{"compound": "cubic Y2O3", "system": "Y-site vanadium, on Y bonded to 6 O at 2.28 Å on average, magnetization 1 μB per cell at charge +1 and 2 μB per cell at charge 0", "method": "HSE06 + one-dimensional multiphonon theory", "remark": "a real capture probably passes through an excited state; the host also self-traps holes; from an extrapolated curve; such values missed their lab check badly, and real capture can be far faster", "direct multiphonon capture cross-section at 300 K (hole capture at charge 0) [cm²]": 1.1e-18, "direct multiphonon capture cross-section at 150 K (hole capture at charge 0) [cm²]": 4.1e-19, "direct multiphonon capture cross-section at 450 K (hole capture at charge 0) [cm²]": 4e-18, "direct multiphonon capture coefficient at 300 K (hole capture at charge 0) [cm³/s]": 7.3e-12, "activation energy of the capture cross-section near 300 K (hole capture at charge 0) [eV]": 0.07}
{"compound": "rutile GeO2", "system": "Va_Ge, total magnetic moment 2 μB for q = 0 and 1 μB for q = -1", "method": "HISS + one-dimensional multiphonon theory with HSE06 coupling", "remark": "the same atoms are lower as another defect; other routes probably dominate; such values missed their lab check badly, and real capture can be far faster", "direct multiphonon capture cross-section at 300 K (hole capture at charge -1) [cm²]": 3.8e-21}
{"compound": "HfZrO4", "space_group": "Pc, no. 7", "system": "Au_Hf, total magnetic moment 0 μB for q = -3 and 1 μB for q = -4", "method": "DD-r2SCAN + one-dimensional multiphonon theory with HSE06 coupling", "remark": "it has rearranged away from the named sites; one charge is never the lowest (negative U); from an extrapolated curve; the repulsion is overstated; such values missed their lab check badly, and real capture can be far faster", "direct multiphonon capture cross-section at 300 K (electron capture at charge -3) [cm²]": 1.8e-21}
{"compound": "monoclinic ZrO2", "space_group": "P21/c", "system": "vanadium (V, which isn't a vacancy) on Zr's site, net spin 1 μB at charge 0 and 2 μB at charge -1", "method": "HSE06 + one-dimensional multiphonon theory", "remark": "the carrier changes its orbital on the way; the host also self-traps holes; from an extrapolated curve; other routes probably dominate; such values missed their lab check badly, and real capture can be far faster", "direct multiphonon capture cross-section at 300 K (hole capture at charge -1) [cm²]": 5.5e-20, "direct multiphonon capture cross-section at 150 K (hole capture at charge -1) [cm²]": 2.1e-20, "direct multiphonon capture cross-section at 450 K (hole capture at charge -1) [cm²]": 2.2e-19, "direct multiphonon capture coefficient at 300 K (hole capture at charge -1) [cm³/s]": 3.5e-13, "activation energy of the capture cross-section near 300 K (hole capture at charge -1) [eV]": 0.07}
{"compound": "c-In2O3", "system": "Y_In, on In bonded to 6 O at 2.19 Å on average, magnetization 1 μB per cell at charge +1 and 0 μB per cell at charge 0", "method": "HISS + one-dimensional multiphonon theory with HSE06 coupling", "remark": "the host also self-traps holes; from an extrapolated curve; such values missed their lab check badly, and real capture can be far faster", "direct multiphonon capture cross-section at 300 K (hole capture at charge 0) [cm²]": 2.7e-16}
{"compound": "monoclinic HfO2", "space_group": "P21/c", "system": "vacancy of O next to interstitial H, on the O site with 4 Hf neighbours at a mean 2.20 Å, net spin 0 μB at charge -1 and 1 μB at charge -2", "method": "HISS + one-dimensional multiphonon theory with HSE06 coupling", "remark": "such values missed their lab check badly, and real capture can be far faster", "direct multiphonon capture cross-section at 300 K (electron capture at charge -1) [cm²]": 1.1e-16}
{"compound": "sapphire (Al2O3)", "system": "Tc_Al, total magnetic moment 1 μB for q = -1 and 0 μB for q = -2", "method": "r2SCAN + one-dimensional multiphonon theory with HSE06 coupling", "remark": "a lower electronic state was found; such values missed their lab check badly, and real capture can be far faster", "direct multiphonon capture cross-section at 300 K (electron capture at charge -1) [cm²]": 3.1e-18}
{"compound": "zinc-blende InP", "space_group": "F-43m", "system": "In on P's site, net spin 3 μB at charge +1 and 2 μB at charge 0", "method": "r2SCAN + one-dimensional multiphonon theory with HSE06 coupling", "remark": "such values missed their lab check badly, and real capture can be far faster", "direct multiphonon capture cross-section at 300 K (hole capture at charge 0) [cm²]": 2.5e-15}
{"compound": "wurtzite GaN", "space_group": "P6_3mc, no. 186", "system": "Mg_Ga-Cd_Ga complex, total magnetic moment 1 μB for q = -1 and 0 μB for q = -2", "method": "DD-r2SCAN + one-dimensional multiphonon theory with HSE06 coupling", "remark": "the pair isn't bound at some charges; from an extrapolated curve; other routes probably dominate; such values missed their lab check badly, and real capture can be far faster", "direct multiphonon capture cross-section at 300 K (hole capture at charge -2) [cm²]": 1.7e-18}
{"compound": "beta-Si3N4", "system": "Ge_Si-Ge_Si complex, spin-polarized, total moment 1 μB at charge state -1 and 0 μB at charge state -2, not the lowest-energy structure but a metastable one at charge state -1", "method": "DD-r2SCAN + one-dimensional multiphonon theory with HSE06 coupling", "remark": "it has rearranged away from the named sites; one charge is never the lowest (negative U); from an extrapolated curve; such values missed their lab check badly, and real capture can be far faster", "direct multiphonon capture cross-section at 300 K (electron capture at charge -1) [cm²]": 3.4e-21}
{"compound": "4H-SiC", "system": "C_i-Cl_C complex, hexagonal C site, spin moment 1 μB in charge state 0 and 0 μB in charge state -1", "method": "DD-r2SCAN + one-dimensional multiphonon theory with HSE06 coupling", "remark": "it has rearranged away from the named sites; such values missed their lab check badly, and real capture can be far faster", "direct multiphonon capture cross-section at 300 K (electron capture at charge 0) [cm²]": 2.4e-14}
{"compound": "Si-I", "system": "Ga_Si-Al_Si complex, total magnetic moment 1 μB for q = -1 and 0 μB for q = -2", "method": "HISS + one-dimensional multiphonon theory with HSE06 coupling", "remark": "the pair isn't bound at some charges; such values missed their lab check badly, and real capture can be far faster", "direct multiphonon capture cross-section at 300 K (electron capture at charge -1) [cm²]": 9.7e-18}
{"compound": "antiferrodistortive SrTiO3", "system": "Ir_Ti, total magnetic moment 1 μB for q = 0 and 0 μB for q = -1", "method": "HSE06 + one-dimensional multiphonon theory", "remark": "the carrier changes its orbital on the way; depends on the cell's size; may include a distortion of the host itself; such values missed their lab check badly, and real capture can be far faster", "direct multiphonon capture cross-section at 300 K (electron capture at charge 0) [cm²]": 8e-17, "direct multiphonon capture cross-section at 150 K (electron capture at charge 0) [cm²]": 6.7e-17, "direct multiphonon capture cross-section at 450 K (electron capture at charge 0) [cm²]": 1.2e-16, "direct multiphonon capture coefficient at 300 K (electron capture at charge 0) [cm³/s]": 9.2e-10, "activation energy of the capture cross-section near 300 K (electron capture at charge 0) [eV]": 0.02}
{"compound": "rhombohedral LaAlO3", "space_group": "R-3c, no. 167", "system": "Va_La, total magnetic moment 1 μB for q = -2 and 0 μB for q = -3", "method": "DD-r2SCAN + one-dimensional multiphonon theory with HSE06 coupling", "remark": "from an extrapolated curve; near or past the s-wave limit, so it only shows fast capture; such values missed their lab check badly, and real capture can be far faster", "direct multiphonon capture cross-section at 300 K (hole capture at charge -3) [cm²]": 7.7e-13}
{"compound": "β-Ga2O3", "space_group": "C2/m", "system": "C on O's site next to a vacancy of O, on the O site with 4 Ga neighbours at a mean 2.01 Å and the O site with 3 Ga neighbours at a mean 1.87 Å, net spin 1 μB at charge -1 and 0 μB at charge -2, in a metastable form at charge -1", "method": "HSE06 + one-dimensional multiphonon theory", "remark": "one charge is never the lowest (negative U); the carrier changes its orbital on the way; the host also self-traps holes; from an extrapolated curve; other routes probably dominate; such values missed their lab check badly, and real capture can be far faster", "direct multiphonon capture cross-section at 300 K (hole capture at charge -2) [cm²]": 2.4e-22, "direct multiphonon capture cross-section at 150 K (hole capture at charge -2) [cm²]": 3.9e-23, "direct multiphonon capture cross-section at 450 K (hole capture at charge -2) [cm²]": 2.9e-21, "direct multiphonon capture coefficient at 300 K (hole capture at charge -2) [cm³/s]": 1.5e-15, "activation energy of the capture cross-section near 300 K (hole capture at charge -2) [eV]": 0.13}
{"compound": "zinc-blende GaAs", "space_group": "F-43m, no. 216", "system": "Cl_As, total magnetic moment 0 μB for q = +2 and 1 μB for q = +1", "method": "HISS + one-dimensional multiphonon theory with HSE06 coupling", "remark": "one charge is never the lowest (negative U); near or past the s-wave limit, so it only shows fast capture; such values missed their lab check badly, and real capture can be far faster", "direct multiphonon capture cross-section at 300 K (electron capture at charge +2) [cm²]": 1.2e-12}